We ran r²SCAN on GaP in F-43m (in tension along [110], other stresses relaxed) and found that its transverse strain (along [001], at 15% tensile strain) is -6.8 %, its transverse strain (along [001], at 17.5% tensile strain) is -8.1 %, its transverse strain (along [001], at 20% tensile strain) is -9.3 %, its transverse strain (along [001], at 22.5% tensile strain) is -10.6 %, its transverse strain (along [001], at 25% tensile strain) is -12.4 % and its transverse strain (along [001], at 27.5% tensile strain) is -14.2 %.
When a Ge atom (bonded to 2 Si at 2.40 to 2.43 Å and 2 Ge at 2.44 to 2.47 Å; 1.9 Å into the Si0.5Ge0.5 from the interface) in a stack of SiO2 on relaxed Si0.5Ge0.5(001) is calculated with r2SCAN ΔSCF on HSE06 geometries (remark: atoms' shifts narrowly missed their lab check; one small model of the interface; the alloy is an ordered stand-in), the core-level Ge 2p binding-energy shift (relative to the mean line inside the Si0.5Ge0.5) is 0.00 eV.
When the reaction [C6H5N]H* + HfCl4 → [C6H5N]HfCl3* + HCl at a full inhibitor layer of aniline (bound by aniline + OH* → C6H6N* + H2O; 3.9 per nm²) on a-Ta2O5 with an OH site density of 4.7 sites/nm² (lateral cell area: 1.27 nm²) is calculated with rev-vdW-DF2//r2SCAN+rVV10 (remark: not checked against measurements; one patch of a glass that a learned potential made; the slab has a lower form), the transition-state energy (relative to the separated reactants) is 1.55 eV, the activation barrier (from the adsorbed state) is 2.06 eV, the reaction energy (from the separated reactants to the adsorbed products) is 1.29 eV and the reaction energy (from the separated reactants to the separated products) is 1.23 eV.
We ran B2GP-PLYP-D3(BJ)//ωB97X-D3(BJ) on the gas-phase dissociative electron attachment e⁻ + Ru(allyl)I → Ru(allyl) + I⁻ (remark: not checked against measurements) and found that its thermochemical threshold energy at 0 K is 0.10 eV.
We ran r2SCAN on r2SCAN+rVV10 geometries on a Si atom (in a molecule with no bond to the surface; bonded to N and 3 C) of intact adsorbed SiMe3(NMe2) on Si(100)-(2×1), with one OH and one H on each dimer, and every OH on the same side of the row (coverage 0.85 per nm²) and found that its Bader charge of Si (ground state) is 2.85 e, its Bader charge of Si (with the core hole, counting its charge) is 2.11 e and its adsorbate's gain of Bader electrons with the core hole (which overstates the charge transfer) is 0.07.
When the gas-phase dissociation W(CF3)Cl5 → W(CF3)Cl4 + Cl is calculated with B2GP-PLYP-D3(BJ)//ωB97X-D3(BJ) (remark: not checked against measurements), the bond dissociation energy at 0 K is 2.37 eV.
We ran RPBE//rev-vdW-DF2 on SiF3N(CH3)2* dissociation into SiF2N(CH3)2* and F* on the Si-terminated C49-TiSi2(021) surface (a < c < b) (remark: not checked against measurements) and found that its reaction energy (each species adsorbed separately) is 0.22 eV.
When an isolated pair of neutral Ag and La atoms (lowest electronic state found, classical scattering by the repulsive part of the potential, by centre-of-mass energy) is calculated with scalar-relativistic ωB97M-V (remark: not checked against measurements), the momentum-transfer cross section (at 100 eV) is 5.29 Å², the momentum-transfer cross section (at 300 eV) is 3.49 Å², the momentum-transfer cross section (at 1000 eV) is 2.03 Å² and the momentum-transfer cross section (at 3000 eV) is 1.10 Å².
We ran DD-PBE0 on HSE06 geometries on P on the Si site adjacent to P on the Si site in low quartz (silica) (charge +1, spin 1/2, about C1 symmetry, nucleus: Si with 4 O at 1.60 to 1.64 Å, 3.01 Å from the atom with the most spin) (remark: this charge is never the stable one) and found that its net spin on the atom (in its Voronoi cell) is 0.002 electrons.
We ran r2SCAN ΔSCF on an O atom (neighbours Zn at 1.95 Å (which has 4 O), Zn at 2.03 Å (4 O), Zn at 2.07 Å (4 O), In at 2.14 Å (4 O); 2.54 Å from the defect) at an O vacancy holding one H (charge +1; as H on metal; the missing O was bonded to 1 In and 4 Zn; nearest metals Zn at 1.8 Å, Zn at 2.2 Å, In at 2.2 Å, Zn at 2.6 Å and Zn at 2.7 Å) in a-In-Zn-O (cation ratio In:Zn = 1:5) (remark: not checked against measurements; a learned potential made the glass; without the cell's charged background, about 0.2 eV higher per unit of positive charge) and found that its core-level O 1s binding-energy shift (relative to its element's mean in the defect-free film) is 0.19 eV.
When an interstitial H2 molecule in amorphous In-Ga-Zn oxide (In:Ga:Zn = 5:1:3) (mean over sites beside voids, Fermi level at the conduction band minimum, against H2 gas) is calculated with DD-PBE0 (remark: a learned potential made the glass; not checked against measurements), the formation energy (charge 0, where H2 stays whole) is 0.31 eV.
When Sc-doped wurtzite GaN with Sc on 41.7% of cation sites ((0001)-oriented film at -3% epitaxial strain, biaxial, one Ga28Sc20N48 special quasirandom structure, uniform switching through the hexagonal layered (h-BN-type) phase) is calculated with HSE06 on r2SCAN+rVV10 geometries (remark: not checked against measurements), the switching barrier is 465.5 meV per formula unit.
We ran HISS on an O vacancy near the interface of amorphous SiO2 on amorphous InGaZnO4 (model 2) (5.4 Å into the amorphous SiO2 from interface 1, total charge 0, reaction: Si-Si + H2O → Si-OH + H-Si) (remark: one path at one site in one model; may include a change elsewhere in the stack; not checked against measurements) and found that its energy of the initial state relative to the neutral site alone and H2O in the gas is -0.38 eV, its energy of the transition state relative to the neutral site alone and H2O in the gas is 2.33 eV and its energy of the final state relative to the neutral site alone and H2O in the gas is -0.46 eV.
When the metal atom (of those within 4 Å) whose 1s level changes most at interstitial H (charge +1) in amorphous In-Ga-Zn-O (In:Ga:Zn = 2:1:2) is calculated with r2SCAN ΔSCF (remark: not checked against measurements; a learned potential made the glass; without the cell's charged background, about 0.2 eV higher per unit of positive charge; some sites aren't minima in HSE06; some sites include a lasting rearrangement of the glass), the core-level Zn 2p binding-energy shift (relative to its element's mean in the defect-free film, mean over 7 sites where that is Zn) is 0.01 eV, the core-level Zn 2p binding-energy shift (relative to its element's mean in the defect-free film, lowest of 7 sites where that is Zn) is -0.41 eV and the core-level Zn 2p binding-energy shift (relative to its element's mean in the defect-free film, highest of 7 sites where that is Zn) is 0.22 eV.
We ran PBEsol ΔSCF on r2SCAN+rVV10 geometries on a surface Ni atom (bonded to H, 6 Al and 4 Ni; 0.1 Å below the adsorbate-free surface's top heavy atom) beside reacted GeH4 (split into GeH3 (on Ni) and H (on Ni)) on clean NiAl(110) (adsorbed at an areal density of 1.08/nm²) (remark: its lab check passed, but had no case like this; other products may be lower) and found that its core-level Ni 2p3/2 binding energy (from the Fermi level, calibrated to one measured line) is 852.72 eV and its core-level Ni 2p3/2 binding-energy shift (relative to the substrate's own line) is -0.15 eV.
When gaseous PtBr2(CO)2 (name: dibromodicarbonylplatinum) is calculated with ωB97X-D3(BJ), the Pt-Br distance (center to ligand) is 2.415 Å, the Pt-C distance (center to ligand) is 1.909 Å, the Br-Pt-Br angle is 92 degrees, the smallest Br-Pt-C angle is 84 degrees, the largest Br-Pt-C angle is 177 degrees and the C-Pt-C angle is 99 degrees.
We ran r²SCAN on a Zn atom (neighbours O at 1.96, 1.96, 2.04 and 2.10 Å; H at 1.73 Å; nearest metal Zn at 2.85 Å; 1.73 Å from the defect) at interstitial H (charge 0; as H on metal; nearest metals Zn at 1.7 Å, Zn at 2.1 Å, Zn at 2.8 Å, Zn at 3.0 Å and Zn at 3.1 Å) in a-In-Zn-O (cation ratio In:Zn = 1:3) (remark: a learned potential made the glass; the structure isn't a minimum in HSE06; the isotropic part lacks core polarization; this form is never the stable one in HSE06) and found that its isotropic ⁶⁷Zn hyperfine coupling is -38.1 MHz, its principal ⁶⁷Zn hyperfine value (smallest in size) is -13.7 MHz, its principal ⁶⁷Zn hyperfine value (middle in size) is -43.9 MHz and its principal ⁶⁷Zn hyperfine value (largest in size) is -56.7 MHz.
We ran r2SCAN + spin-orbit coupling on 4H-silver (remark: not checked against measurements) and found that its product ρλ of resistivity and mean free path (constant mean free path, along a) is 8.50 ×10⁻¹⁶ Ω m², its product ρλ of resistivity and mean free path (constant mean free path, along c) is 8.85 ×10⁻¹⁶ Ω m² and its product ρλ of resistivity and mean free path (constant mean free path, averaged over directions) is 8.62 ×10⁻¹⁶ Ω m².
We ran ωB97M-V//ωB97X-D3(BJ) on the gas-phase dissociative electron attachment e⁻ + InMe(SMe) → InMe⁻ + SMe (remark: not checked against measurements) and found that its thermochemical threshold energy at 0 K is 1.44 eV.
We ran harmonic transition-state theory on r2SCAN+rVV10//rev-vdW-DF2 on the reaction CH3C(CH)OH* → CH2C(CH)OH* + H* on Ru(0001) (remark: the same calculation in rev-vdW-DF2 missed its lab check on barriers) and found that its log10 of the forward rate constant in s⁻¹ (200 °C) is 6.7, its log10 of the forward rate constant in s⁻¹ (300 °C) is 7.9, its log10 of the forward rate constant in s⁻¹ (400 °C) is 8.8 and its log10 of the backward rate constant in s⁻¹ (300 °C, per site at unit coverages) is 4.5.
When the gas-phase reaction Si(NCO)(NMe2)3 → Si(NMe2)3 + NCO is calculated with PBE0-D3(BJ) (remark: not checked against measurements), the bond dissociation enthalpy at 298 K is 516.9 kJ/mol and the reaction entropy at 298 K and 1 bar is 178 J/(mol K).
When polar Pca2₁ HfO2 with cation-site fractions of 3.12% Sc and 3.12% Ta (σ = 0, Hf30ScTaO64 SQS (one configuration), monodomain, direction 1 = longest axis, direction 3 = +P defined from the fluorite structure) is calculated with r²SCAN (remark: not checked against measurements), the piezoelectric constant e33 is -1.27 C/m², the piezoelectric constant e31 is -1.92 C/m², the piezoelectric constant e32 is -1.48 C/m², the piezoelectric constant e15 is -0.31 C/m² and the piezoelectric constant e24 is 0.63 C/m².
We ran harmonic transition-state theory on RPBE//rev-vdW-DF2 on the reaction Al(MeCp)I2* → Al(MeCp)I* + I* on Al/Sc-terminated Al3Sc(111) and found that its log10 of the forward rate constant in s⁻¹ (200 °C) is 10.9, its log10 of the forward rate constant in s⁻¹ (300 °C) is 11.2, its log10 of the forward rate constant in s⁻¹ (400 °C) is 11.3 and its log10 of the reaction probability per collision from the gas (300 °C) is -0.2.
When O in place of one Mo atom 2.3 Å below the Mo/Si-terminated tetragonal MoSi2(110) surface (O relaxes off the site) is calculated with rev-vdW-DF2, the height of O above the clean surface's top atoms is -2.56 Å, the displacement of O from the lattice site is 1.27 Å, the distance from O to the nearest Si is 1.71 Å, the Bader charge of O is -1.67 e and the largest displacement of a host atom is 0.36 Å.